Ge(SiCl3)Cl3⁻(g) → Ge(SiCl3)Cl2(g) + Cl⁻(g)
functional: ωB97M-V//ωB97X-D3(BJ)
remark: not checked against measurements
D(0 K): 2.09 eV

gas-phase dissociation AlCl3(PMe3)⁻ (in loosely held pieces) → AlCl2(PMe3)⁻ + Cl
functional: ωB97M-V//ωB97X-D3(BJ)
remark: not checked against measurements; the ion is at best metastable; a dipole-bound anion wouldn't show in this basis
D(0 K): 3.92 eV

gas-phase fragmentation Al(SiH3)⁺ → SiH3⁺ + Al
functional: ωB97M-V//ωB97X-D3(BJ)
remark: not checked against measurements
D(0 K): 3.10 eV

gas-phase dissociation TeCl(SMe)⁻ → TeCl + SMe⁻
functional: ωB97M-V//ωB97X-D3(BJ)
remark: not checked against measurements
D(0 K): 2.18 eV

RuBr⁻ formation by gas-phase elimination of atomic Cl from RuClBr⁻
functional: ωB97M-V//ωB97X-D3(BJ)
remark: not checked against measurements
D(0 K): 5.27 eV

reaction SiF(NH2)⁺(g) → Si(NH2)(g) + F⁺(g)
functional: ωB97M-V//ωB97X-D3(BJ)
remark: not checked against measurements
D(0 K): 14.45 eV

gas-phase dissociation Co(OMe)⁺ → Co⁺ + OCH3
functional: ωB97M-V//ωB97X-D3(BJ)
remark: not checked against measurements
D(0 K): 2.67 eV

gas-phase dissociation PEt2⁻ → PEt⁻ + C2H5
functional: ωB97M-V//ωB97X-D3(BJ)
remark: not checked against measurements
D(0 K): 2.84 eV

the gas-phase dissociation 1-C4F8⁻ → CF3CFCFCF2 + F⁻, parent molecule: octafluoro-1-butene
functional: ωB97M-V//ωB97X-D3(BJ)
remark: not checked against measurements
D(0 K): 1.58 eV

gas-phase cleavage of the parent ion SnOF2⁺ into the fragment ion SnOF⁺ and atomic F
functional: ωB97M-V//ωB97X-D3(BJ)
remark: not checked against measurements; a ground state's spin is unsure
D(0 K): 3.11 eV

gas-phase dissociation GaMe(OtBu)⁺ → GaMe + OtBu⁺ (rearranged)
functional: ωB97M-V//ωB97X-D3(BJ)
remark: not checked against measurements
D(0 K): 1.88 eV

the gas-phase dissociation AuCl(C2H4)⁻ → AuCl⁻ + C2H4
functional: ωB97M-V//ωB97X-D3(BJ)
remark: not checked against measurements
D(0 K): 0.76 eV